Simulation summary

We ran rVV10 on NaBiS2 (I41/amd) ((001) biaxial strain, ε = +2%) and found that its effective mass of electrons is 0.16 m0. We ran GGA-PBEsol on MgCu3O4 (Amm2) and found that its mean atomic volume is 11.9 Å³/atom. When ZrMnNi2 (Amm2) is calculated with PET-OMat-S (machine-learned potential), the formation energy from the elements is -0.19 eV atom⁻¹. We ran r2SCAN+SOC on GeSiC2 (P-4m2) and found that its mean atomic volume is 11.2 Å³/atom. We ran MACE-MPA-0 (machine-learned potential) on Ta4PBr (P4mm) and found that its frequency of the lowest Γ-point optical mode (negative values denote imaginary frequencies) is 49.35 cm⁻¹. We ran GGA-PBEsol on Li2LaNdO4 (I-4m2) and found that its total magnetic moment per atom is 0.38 μB/atom. When IrPtSi2 (P21/m) ((010) biaxial strain, ε = +2%) is calculated with GGA-PBE, the computed electronic band gap is 0.00 eV. We ran SevenNet-0 (machine-learned potential) on Cs2SnCdI6 (P4/m) and found that its mean atomic volume is 46.5 Å³/atom. We ran rVV10 on MoIrGe2 (P21) (remark: doubtful: it includes the strain energy of another functional's geometry) and found that its formation energy from the elements is -0.05 eV atom⁻¹. We ran GGA-PBEsol on InLiO (P4/mmm) (+3% biaxial strain in the (110) plane) and found that its strain along the (110) plane normal is -3.381 %. We ran GFN1-xTB (tight binding) on WMoS2Se2 (P-6m2) ((0001) biaxial strain, ε = -1.5%) and found that its mean atomic volume is 17.7 Å³/atom. We ran GGA-PBEsol on ScCu3In2O6 (C2/m) ((001) biaxial strain, ε = -1.2%) and found that its mean atomic volume is 13.1 Å³/atom.